Simulation summary

* titanium tantalum niobium silicide (Ti2TaNbSi8) (C222, No. 21): PET-OMat-S (machine-learned potential) shear modulus (Hill average) 116.5 GPa, Young's modulus (Hill average) 280.8 GPa, highest zone-centre vibration of the computed cell 416.8 cm⁻¹, energy of mixing from TiNbSi4 and TiTaSi4 in the F222 structure -0.273 meV/atom
* palladium boride (Pd3B) (Pnma, No. 62), (001) slab, 4.8 Å thick: PBEsol theoretical band gap 0.00 eV [measured: bulk Pd3B (Pnma): band gap = 0 eV (metallic, no gap)]
* rutile-type F2Mn, Fe substituting for Mn (FeMn), 1-in-8 replacement: PBEsol net spin moment of the cell 1 μB, largest spin moment on one atom 4.096 μB
* scandium gallium oxide (ScGaO3) (Cm, No. 8), Cd substituting for Sc (CdSc) (6-fold site), 1-in-6 replacement: r2SCAN substitution energy 7.88 eV